YFe15InSi15O48 [P1]; r²SCAN+U; shear modulus G: 42 GPa; Young's modulus: 107 GPa
Zr5CTe3 [Pmm2]; r2SCAN; shear modulus G: 58 GPa; Young's modulus: 147 GPa
CaMg6Cu6 [Immm]; r2SCAN; shear modulus G: 32 GPa; Young's modulus: 83 GPa
ZnI2 [P1]; r²SCAN+rVV10; shear modulus G: 9 GPa; Young's modulus: 23 GPa
La2Al3Si3 [P3m1]; r2SCAN; shear modulus G: 53 GPa; Young's modulus: 129 GPa
TiTaNbMo2Tc2 [Pnma]; r2SCAN; shear modulus G: 120 GPa; Young's modulus: 308 GPa
GeSb7Te4 [P-3m1]; r²SCAN+rVV10; shear modulus G: 11 GPa; Young's modulus: 32 GPa
BaPtBi [P-6m2]; r2SCAN; shear modulus G: 19 GPa; Young's modulus: 51 GPa
CeTh3O8 [Pm-3m]; r2SCAN; shear modulus G: 88 GPa; Young's modulus: 229 GPa
ScNbGe2 [Pmn2_1]; r²SCAN+rVV10; shear modulus G: 79 GPa; Young's modulus: 198 GPa
Ga3RhO6 [C2/m]; r2SCAN; shear modulus G: 73 GPa; Young's modulus: 193 GPa
Ta3WCo12 [Im-3m]; r2SCAN; shear modulus G: 109 GPa; Young's modulus: 287 GPa
beryllium molybdate [I-4]; r²SCAN+rVV10; shear modulus G: 11 GPa; Young's modulus: 22 GPa
Hf3TaC4 [C2/m]; r2SCAN; shear modulus G: 215 GPa; Young's modulus: 510 GPa
CsLaIr4Si4 [P4/nmm]; r2SCAN; shear modulus G: 41 GPa; Young's modulus: 104 GPa
Y3RuSi3 [C2/m]; r2SCAN; shear modulus G: 69 GPa; Young's modulus: 170 GPa
VMoO5(OH) [P-1]; r²SCAN+D4; shear modulus G: 32 GPa; Young's modulus: 76 GPa
γ-nickel orthosilicate; r²SCAN+U+rVV10; shear modulus G: 111 GPa; Young's modulus: 287 GPa [observed: shear modulus 106 GPa (spinel, single crystal, 298 K)]
NiTi7O16 [P2_1/m]; r2SCAN; shear modulus G: 65 GPa; Young's modulus: 176 GPa
ThTeSe [P-62m]; r²SCAN+rVV10; shear modulus G: 39 GPa; Young's modulus: 101 GPa
TaMoB2 [Amm2]; r2SCAN; shear modulus G: 210 GPa; Young's modulus: 514 GPa
ordered Sr3Ge0.75Si0.25O2 [P4_2/nmc]; r2SCAN; shear modulus G: 36 GPa; Young's modulus: 89 GPa
LaNiZn [Pnma]; r2SCAN; shear modulus G: 17 GPa; Young's modulus: 47 GPa
GdSBr [Pmmn]; r²SCAN+rVV10; shear modulus G: 16 GPa; Young's modulus: 39 GPa
potassium disilicate [Pccn]; r2SCAN; shear modulus G: 26 GPa; Young's modulus: 65 GPa [observed: K2Si2O5 (amorphous): shear modulus 18 GPa, Young's modulus 48.9 GPa]
AlSi2C2N [Cmc21]; r2SCAN; shear modulus G: 173 GPa; Young's modulus: 411 GPa
TiV19O20 [I4]; r²SCAN+U; shear modulus G: 89 GPa; Young's modulus: 231 GPa
AgZnAuSiTe4 [I-4]; r2SCAN; shear modulus G: 19 GPa; Young's modulus: 51 GPa
MnNiSi [Pnma]; r2SCAN; shear modulus G: 89 GPa; Young's modulus: 224 GPa
SrAu2O4 [I4_1/a]; r2SCAN; shear modulus G: 45 GPa; Young's modulus: 119 GPa
CsTlZnB2O5 [P-1]; r2SCAN; shear modulus G: 9 GPa; Young's modulus: 23 GPa
Sn3Ta5O15 [Pc]; r2SCAN; shear modulus G: 67 GPa; Young's modulus: 174 GPa